V_Hf^0 in orthorhombic NaCuHf2Se5 (#63) (Hf-rich chemical potentials) was studied in r2SCAN+rVV10, where its formation energy E_f equals 6.52 eV.
A neutral Cd vacancy in MgCd4Te5 (I-4m2) (Cd-rich) was studied in r2SCAN+rVV10, where its formation energy E_f equals 2.92 eV.
Within r²SCAN, a neutral Cu vacancy in θ-CuAl2 (I4/mcm) (Cu-rich) is found to have a formation energy E_f of 1.13 eV.
Within r2SCAN+rVV10, V_Sc^0 in monoclinic Sr2ScSbO6 (#14) (Sc-rich chemical potentials) is found to have a formation energy E_f of 14.46 eV.
V_As^0 in monoclinic RuAsS (#4) (As-rich chemical potentials) was studied in r2SCAN+rVV10, where its formation energy E_f equals 2.77 eV.
Within r²SCAN, V_Al^0 in orthorhombic Sc2AlTe (#63) (Al-rich chemical potentials) is found to have a formation energy E_f of 2.33 eV.
Within r2SCAN+rVV10, V_Se^0 in triclinic K2SnSe3 (#2) (Se-rich chemical potentials) is found to have a formation energy E_f of 1.28 eV.
V_Ti^0 in cubic Ti2Ir6B (#225) (Ti-rich chemical potentials) was studied in r²SCAN, where its formation energy E_f equals 4.09 eV.
A neutral O vacancy in Tl2Pt2O7 (Fd-3m) (O-rich) was studied in r²SCAN, where its formation energy E_f equals 2.04 eV.
Within r²SCAN, V_Ta^0 in wolframite-type scandium tantalate (#13) (Ta-rich chemical potentials) is found to have a formation energy E_f of 15.95 eV.
V_Pd^0 in orthorhombic PdIn3 (#63) (Pd-rich chemical potentials) was studied in r²SCAN, where its formation energy E_f equals 1.66 eV.
Within HSE, a neutral O vacancy in HfSnO4 (Cmmm) (O-rich) is found to have a formation energy E_f of 4.76 eV.